A (010)-oriented surface of CsHgBrI2 (space group P21/m, monoclinic) (13.4-Å-thick slab) was studied in DFT (LDA), where its electron affinity equals 4.05 eV.
A (110)-oriented surface of Bi3InSe6 (space group Cmc21, orthorhombic) (8.9-Å-thick slab) was studied in DFT (r2SCAN), where its electron affinity equals 4.45 eV.
The neutral Se vacancy (site 1 of 4) in a sheet of Mo3S2Se4 (simulation box of 27 atoms) was studied in HISS (remark: doubtful), where its electron affinity equals 4.23 eV.
Within WC, a (100)-oriented surface of BaCdAsF (space group P4/nmm, tetragonal) (13.1-Å-thick slab) is found to have an electron affinity of 2.25 eV.